Computed values

[DFT-HSE06] an O vacancy near the interface of amorphous Al2O3 on amorphous In3GaZn2O8, 0.4 Å into the amorphous Al2O3 from interface 2, at a site bonded to 2 Al + 2 Zn (remark: one site in one model; one charge is only metastable; a lower structure may be missing; this method missed its lab check): (+2/+1) charge transition level above the a-In3GaZn2O8 VBM = 4.45 eV, Ec − E(+2/+1), amorphous In3GaZn2O8 = -2.18 eV, (+2/+1) charge transition level above the a-Al2O3 VBM = 4.94 eV, Ec − E(+2/+1), amorphous Al2O3 = 0.50 eV, (+2/0) charge transition level above the a-In3GaZn2O8 VBM = 3.33 eV, Ec − E(+2/0), amorphous In3GaZn2O8 = -1.07 eV